Calculated properties

## MgCuAs (11-20) (P3m1), 4.1 Å thick film
PET-OMat-S (machine-learned potential) results
γ_surf: 0.7 J m-2

## CsCl-type AgCd (110), 11.7 Å thick film
PBEsol results
γ_surf: 0.9 J m-2

## V4CuTe8 (001) (F-43m), 10.7 Å thick film
PET-OMat-S (machine-learned potential) results
γ_surf: 0.3 J m-2

## MgPd2As (Pnma), (001) surface, 5.6 Å film
HSEsol results
remark: doubtful: it includes the strain energy of another functional's geometry
γ_surf: 1.2 J m-2

## MgCu2In2S5 (Cm), (010) surface, 3.9 Å film
PET-MAD-S 1.6 (machine-learned potential) results
γ_surf: 0.5 J m-2

## Ir2AuSi2 (I4/mmm), (101) surface, 6.9 Å film
HSE06 results
remark: doubtful: it includes the strain energy of another functional's geometry
γ_surf: 2.1 J m-2

## Sc5ZrIn4 (P4/mmm), (110) surface, 4.6 Å film
PBEsol results
γ_surf: 1.2 J m-2

## AlBiS2 (110) (P2/c), 9.6 Å thick film
rev-vdW-DF2 results
remark: doubtful: it includes the strain energy of another functional's geometry
γ_surf: 0.7 J m-2